gaseous Ga(O2CH), name: (formato)gallium by B2GP-PLYP-D3(BJ)//ωB97X-D3(BJ) (remark: not checked against measurements) => vertical ionisation energy (VIE) 9.50 eV, adiabatic ionization potential 9.28 eV, EA_ad (rearranged anion structure) 0.10 eV, vertical detachment energy of the rearranged anion 0.65 eV
low-density amorphous SiO2, one Ar atom, at one cell's bottleneck, in a ring of 10 Si and 10 O atoms, centred 2.87 Å from the nearest atom of the undisturbed glass, closest contact Ar to O 2.97 Å by rev-vdW-DF2 on r²SCAN+rVV10 geometries (remark: not checked against measurements; the glass is a bond-switching model; the top is approximate, as no saddle converged) => permeation energy barrier ΔE_perm (top of the easiest pathway through the glass, with the free gas as zero) 0.00 eV, diffusion barrier (highest point on the lowest-barrier path through the glass, relative to the lowest-energy site) 0.22 eV
Si(111) with each topmost Si atom capped by a single H, band of the bend of SiH bonded to three Si (18 modes per cell), 1.2 nm² cell by r²SCAN+rVV10 => intensity-weighted average harmonic wavenumber 624 cm^-1, harmonic vibrational frequency upon H-to-D isotopic substitution 462 cm^-1
clean Si-Co-Si trilayer-terminated CoSi2(111), N atom (bonded to 3 Si of the surface) of adsorbed atomic N, coverage 0.91 per nm² by r²SCAN on r²SCAN+rVV10 geometries (remark: a bond of the surface opens) => ground-state Bader charge of N -2.17 e, final-state Bader charge of N, including the core-hole charge -1.74 e, adsorbate Bader electron gain in the core-hole state (overstates charge transfer) 0.57